Calculated properties

C on O's site with added H near the interface of amorphous SiO2 on amorphous InGaZnO4, 1.2 Å into the amorphous SiO2 from interface 1 by r²SCAN (remark: one site in one model; the passivant doesn't stay bonded at the defect; this method missed its lab check) => oxygen-hydrogen bond length, charge state +5 0.998 Å, oxygen–hydrogen harmonic stretching wavenumber, charge state +5 3080 cm⁻¹, O-H stretching-mode wavenumber including anharmonicity, charge state +5 2705 cm⁻¹, harmonic O-D stretch wavenumber at charge state +5 2242 cm⁻¹, anharmonic ν(O-D), q = +5 2048 cm⁻¹
Si on Ga's site with added H near the interface of amorphous SiO2 on β-Ga2O3(-201), 2.5 Å into β-Ga2O3 from interface 1 by r²SCAN (remark: one site in one model; its depth differs with its charge; this method missed its lab check) => oxygen-hydrogen bond length, charge state +2 0.993 Å, oxygen–hydrogen harmonic stretching wavenumber, charge state +2 3172 cm⁻¹, O-H stretching-mode wavenumber including anharmonicity, charge state +2 2829 cm⁻¹, harmonic O-D stretch wavenumber at charge state +2 2309 cm⁻¹, anharmonic ν(O-D), q = +2 2131 cm⁻¹
Si on Zn's site with added H near the interface of amorphous Al2O3 on ZnO(11-20), 2.4 Å into the ZnO from interface 1 by r²SCAN (remark: one site in one model; this method missed its lab check) => oxygen-hydrogen bond length, charge state +3 0.982 Å, oxygen–hydrogen harmonic stretching wavenumber, charge state +3 3373 cm⁻¹, O-H stretching-mode wavenumber including anharmonicity, charge state +3 3095 cm⁻¹, harmonic O-D stretch wavenumber at charge state +3 2456 cm⁻¹, anharmonic ν(O-D), q = +3 2309 cm⁻¹
In occupying a lattice site of Si with additional H near the interface between a film of HfO2 and its Si(001) substrate, interface 1 (HfO2 on the upper Si(001) face), 3.0 Å into the Si by r²SCAN (remark: one site in one model; its depth differs with its charge; this method missed its lab check) => oxygen-hydrogen bond length, charge state 0 0.966 Å, oxygen–hydrogen harmonic stretching wavenumber, charge state 0 3722 cm⁻¹, O-H stretching-mode wavenumber including anharmonicity, charge state 0 3529 cm⁻¹, harmonic O-D stretch wavenumber at charge state 0 2710 cm⁻¹, anharmonic ν(O-D), q = 0 2607 cm⁻¹
As dangling bond (backed by three Ga) with added OH near the interface of HfO2 on GaAs(110), 1.1 Å into the GaAs from interface 2, lower (110) face of GaAs against HfO2 by r²SCAN (remark: one site in one model; the passivant doesn't stay bonded at the defect; the defect moves or rebonds away from this site; its depth differs with its charge; this method missed its lab check) => oxygen-hydrogen bond length, charge state -2 0.963 Å, oxygen–hydrogen harmonic stretching wavenumber, charge state -2 3772 cm⁻¹, O-H stretching-mode wavenumber including anharmonicity, charge state -2 3587 cm⁻¹, harmonic O-D stretch wavenumber at charge state -2 2746 cm⁻¹, anharmonic ν(O-D), q = -2 2648 cm⁻¹